Computed values

La2Cu7Zn3 in P2/m by r²SCAN -> nearest-neighbour Cu–Cu distance 2.52 Å, minimum Cu–Zn interatomic distance 2.55 Å, minimum La–Cu interatomic distance 2.97 Å
VO(PO₄) (oxovanadium(V) phosphate) in C2/c by r²SCAN -> minimum P–O interatomic distance 1.52 Å, minimum V–O interatomic distance 1.80 Å
Hf₂RuAu₆ in C2/m by r²SCAN -> minimum Hf–Ru interatomic distance 2.69 Å, nearest-neighbour Au–Au distance 2.79 Å, minimum Hf–Au interatomic distance 2.84 Å
Sr₂Mg₅In₅ in Pmmm by r²SCAN -> minimum Mg–In interatomic distance 2.97 Å, nearest-neighbour In–In distance 3.10 Å, minimum Sr–In interatomic distance 3.50 Å